Simulation summary

At the RPBE on rescaled r2SCAN geometries level, a freestanding 1.3 nm (0001) film of tantalum mononitride (#187) (9 atomic layers, Ta-terminated on both sides, ordered H adlayer of 6.7 atoms/nm² on the top surface, T = 300 K, transport along [1-100]) (remark: not checked against measurements; a slightly lower magnetic state may exist) shows a width-normalised ballistic conductance for a chemical potential shift of -0.2 eV of 6.84 G₀/nm, a width-normalised ballistic conductance for a chemical potential shift of -0.1 eV of 6.00 G₀/nm, a width-normalised ballistic conductance for a chemical potential shift of +0.1 eV of 4.56 G₀/nm and a width-normalised ballistic conductance for a chemical potential shift of +0.2 eV of 4.24 G₀/nm.
At the PBEsol + non-self-consistent spin-orbit coupling on rescaled r2SCAN geometries level, a freestanding 0.66 nm (0001) film of tantalum disilicide (#180) (3-layer slab at 300 K, current in the [10-10] direction) (remark: not checked against measurements) shows a width-normalised Sharvin conductance G<sub>Sh</sub>/W of 5.72 G₀/nm, a ballistic conductance per unit cross-sectional area of 0.678 ×10¹⁵ S/m², a ratio of ballistic conductance per cross-sectional area to that of the bulk of 1.89 and a ratio of electrical conductivity to that of the bulk for a common constant relaxation time of 1.53.
According to RPBE on rescaled r2SCAN geometries, a freestanding 0.67 nm (10-11) film of titanium (#194) (6 atomic layers thick, both Ti surface layers 0.37 Å above the subsurface layer as cut, current in the [1-210] direction at 300 K) (remark: not checked against measurements; functionals differ widely on its moments) has a width-normalised Sharvin conductance G<sub>Sh</sub>/W of 5.38 G₀/nm, a ballistic conductance per unit cross-sectional area of 0.616 ×10¹⁵ S/m², a ratio of ballistic conductance per cross-sectional area to that of the bulk of 0.994, a ratio of electrical conductivity to that of the bulk for a common constant relaxation time of 0.550 and a ballistic conductance fraction max(G↑, G↓)/(G↑ + G↓) of 50 %.
At the RPBE on rescaled r2SCAN geometries level, a freestanding 1.25 nm (110) film of platinum dialuminide (#225) (6-layer slab at 300 K, current in the [1-10] direction) (remark: not checked against measurements) shows a width-normalised ballistic conductance for a chemical potential shift of -0.2 eV of 10.1 G₀/nm, a width-normalised ballistic conductance for a chemical potential shift of -0.1 eV of 9.87 G₀/nm, a width-normalised ballistic conductance for a chemical potential shift of +0.1 eV of 10.2 G₀/nm and a width-normalised ballistic conductance for a chemical potential shift of +0.2 eV of 10.4 G₀/nm.